Computed values

RbBaBr3 (Pmmn), (100) surface, 4.9 Å film by r²SCAN -> specific surface energy 0.2 J m-2
ordered GaAs₀.₅Sb₀.₅(110) surface (I4̄2d), 4.2 Å thick layer by GGA-PBEsol -> specific surface energy 0.5 J m-2
BiInO₃ (bismuth indate) (Pnma), (001)-oriented surface, 11.2 Å thick layer by r²SCAN -> specific surface energy 0.9 J m-2
Ba₃Ga₂Ge₂(010) surface (Immm), 10.0 Å thick layer by GGA-PBEsol -> specific surface energy 0.8 J m-2
HfNb2Ga2 (P4/mbm), (100) surface, 10.5 Å film by vdW-DF-C09 (remark: doubtful: it includes the strain energy of another functional's geometry) -> specific surface energy 2.9 J m-2
Ca₂Au₂Cu(100) surface (Immm), 4.2 Å thick layer by MACE-MPA-0 (machine-learned potential) -> specific surface energy 0.7 J m-2
Cs2TeCl4Br2 (I4/mmm), (100) surface, 3.8 Å film by PET-OMAD-S (machine-learned potential) -> specific surface energy 0.1 J m-2
Sc₂PBi(112̄0) surface (R3̄m), 3.8 Å thick layer by PET-OMAD-S (machine-learned potential) -> specific surface energy 1.0 J m-2
Pd3Ag2Sn (Cmmm), (010) surface, 6.1 Å film by vdW-DF (remark: doubtful: it includes the strain energy of another functional's geometry) -> specific surface energy 1.0 J m-2
TiPt₂Zn₂(001) surface (C2/m), 13.3 Å thick layer by BEEF-vdW (remark: doubtful: it includes the strain energy of another functional's geometry) -> specific surface energy 1.2 J m-2
WCo₂Ni(100) surface (I4/mmm), 9.0 Å thick layer by PET-OMat-S (machine-learned potential) -> specific surface energy 3.0 J m-2
SrCa4Au2 (P21/m), (100) surface, 7.6 Å film by HSE12s+SOC (remark: doubtful: it includes the strain energy of another functional's geometry) -> specific surface energy 0.6 J m-2
BiIn₃Se₆(010) surface (P2₁/m), 8.3 Å thick layer by r²SCAN -> specific surface energy 0.3 J m-2
Mg2Rh (I4/mmm), (110) surface, 8.9 Å film by rVV10 (remark: doubtful: it includes the strain energy of another functional's geometry) -> specific surface energy 1.4 J m-2
Ru₅Ni(101̄0) surface (R32), 8.0 Å thick layer by PET-OMat-S (machine-learned potential) -> specific surface energy 3.0 J m-2
Mg₂AuSn(110) surface (P4/mmm), 9.2 Å thick layer by PET-OMat-S (machine-learned potential) -> specific surface energy 0.6 J m-2
Rb₂PdO₂(010) surface (Cmc2₁), 11.2 Å thick layer by HSE -> specific surface energy 0.6 J m-2
FeCo₂Pt₅Ni₂(110) surface (P2/m), 9.2 Å thick layer by PET-OMat-S (machine-learned potential) -> specific surface energy 2.1 J m-2
Sr₂ZnSb₂(100) surface (Cmc2₁), 9.2 Å thick layer by PET-MAD-S 1.6 (machine-learned potential) -> specific surface energy 0.8 J m-2
CoPdP(100) surface (P4/nmm), 7.1 Å thick layer by LDA (remark: doubtful: it includes the strain energy of another functional's geometry) -> specific surface energy 2.1 J m-2
ordered Zr₀.₂Ti₀.₈(001) surface (I4/m), 8.3 Å thick layer by MS-B86bl (remark: doubtful: it includes the strain energy of another functional's geometry) -> specific surface energy 1.7 J m-2
Sc₄AsTe₄(010) surface (C2/m), 6.0 Å thick layer by r²SCAN -> specific surface energy 0.8 J m-2
LiAlO2 (I41/amd), (110) surface, 9.6 Å film by HSE -> specific surface energy 2.1 J m-2
PbSnSTe (Cm), (010) surface, 6.4 Å film by GGA-PBEsol -> specific surface energy 0.4 J m-2